DFT results

Task: estimate the DD-RSH-CAM result for interstitial Si in HfO2 [Pca21] (remark: the guest may have taken a host atom's site).
Answer: nearest-neighbour Si–Hf distance, charge state -4 2.46 Å